DFT results

Formula & Space group & Case & Functional & Remark & Hf 4f E$_B$(defective) − E$_B$(pristine) in the initial-state picture for an atom 2.8 Å from the defect centre [eV] & Hf 4f E$_B$(defective) − E$_B$(pristine) in the initial-state picture for an atom 3.0 Å from the defect centre [eV] \\
\hline
monoclinic hafnium oxide & P2$_1$/c, No. 14 & complex formed by Hf-site Al and Hf-site Al, defect charge of -2 & r²SCAN & such values missed their lab check, which had only other elements & -0.50 & -0.63 \\